First-principles data

When a (11-20)-oriented slab of HfWC (~8 Å thick, outermost Hf replaced by Nb) is calculated with DFT-PBEsol, the density of states within about 0.2 eV of the Fermi energy is 0.614 states/eV per atom.

When the (010) surface of Ta2TiVC4 (space group C2/m) (6.1 Å film) is calculated with DFT (r2SCAN), the density of states within about 0.2 eV of the Fermi energy is 0.419 states/eV per atom.

We ran DFT (LDA) on the (0 0 1) surface plane of ZrSi2 (space group Fddd, no. 70) (d_slab = 11.2 Å) and found that its density of states within about 0.2 eV of the Fermi energy is 0.469 states/eV per atom.

When a (11-20)-oriented slab of Bi (~14 Å thick, outermost Bi replaced by Ge) is calculated with DFT-PBE (remark: doubtful), the density of states within about 0.2 eV of the Fermi energy is 0.265 states/eV per atom.

We ran DFT-PBE on the (0 1 0) surface plane of MoAl2 (space group Cmmm, no. 65) (d_slab = 18.2 Å) and found that its density of states within about 0.2 eV of the Fermi energy is 0.824 states/eV per atom.

When a (100)-oriented slab of Cs2NF (thickness ≈ 7 Å, indices referred to the ordered cell, K substituted for the outermost Cs) is calculated with DFT-PBEsol, the density of states within about 0.2 eV of the Fermi energy is 0.843 states/eV per atom.

When the (1 0 0) surface plane of rutile VO2 (space group P4_2/mnm, no. 136) (d_slab = 6.9 Å) is calculated with DFT-PBEsol (remark: doubtful), the density of states within about 0.2 eV of the Fermi energy is 0.863 states/eV per atom.

We ran DFT (r2SCAN) on the (10-10) surface of WTiC2 (space group R-3m) (4.4 Å film) and found that its density of states within about 0.2 eV of the Fermi energy is 0.382 states/eV per atom.

When the (010) surface of Ni2Ge (space group Pnma) (3.8 Å film) is calculated with DFT (LDA), the density of states within about 0.2 eV of the Fermi energy is 1.100 states/eV per atom.

We ran DFT (r2SCAN) on La2Ni2In (space group P4/mbm) and found that its density of states within about 0.2 eV of the Fermi energy is 0.664 states/eV per atom.

When the (0001) surface of C40 TaSi2 (space group P6422) (10.9 Å film) is calculated with DFT-PBE, the density of states within about 0.2 eV of the Fermi energy is 0.714 states/eV per atom.

We ran DFT-PBE on the (0 0 1) surface plane of orthorhombic MnP (d_slab = 11.7 Å) and found that its density of states within about 0.2 eV of the Fermi energy is 0.549 states/eV per atom, its spin polarisation near the Fermi level is -35.23 % and its maximum atom-resolved spin moment is 2.266 μB.

When the (0 0 1) surface plane of AlW2 (space group Fmmm, no. 69) (d_slab = 6.5 Å) is calculated with DFT (r2SCAN), the density of states within about 0.2 eV of the Fermi energy is 1.113 states/eV per atom.

When C54 TiSi2 (space group Fddd, no. 70) is calculated with DFT (LDA), the density of states within about 0.2 eV of the Fermi energy is 0.353 states/eV per atom.

We ran DFT-PBE on a (10-10)-oriented slab of Nb2C (~11 Å thick, outermost Nb replaced by Ti) and found that its density of states within about 0.2 eV of the Fermi energy is 0.663 states/eV per atom, its spin polarisation near the Fermi level is 44.01 % and its maximum atom-resolved spin moment is 0.341 μB.

When the (1 0 0) surface plane of IrPtO4 (space group P-42_1m, no. 113) (d_slab = 9.1 Å) is calculated with DFT-PBE, the density of states within about 0.2 eV of the Fermi energy is 0.609 states/eV per atom.